{"compound": "amorphous MoO3 with 4.1 OH/nm² (model of the native oxide on Mo)", "system": "reaction O-H* + HfCl4 → O-HfCl3* + HCl at a full inhibitor layer of (dimethylamino)trimethylsilane (bound by SiMe3(NMe2) + H* → SiC3H9* + C2H7N; 2.7 per nm²), less one molecule per cell,, 1.46 nm² periodic slab, gas held at 10 Pa", "method": "transition-state theory on rev-vdW-DF2//r²SCAN+rVV10", "remark": "not checked against measurements; a surface atom is drawn up, over an unknown barrier; an unconfirmed saddle; one patch of a glass that a learned potential made; with estimated vibrations", "log10 of the site-normalised net rate (s⁻¹) at 150 °C, parallel reactions not considered": 3.9, "log10 of the site-normalised net rate (s⁻¹) at 250 °C, parallel reactions not considered": 3.3, "log10 of the site-normalised net rate (s⁻¹) at 350 °C, parallel reactions not considered": 2.9}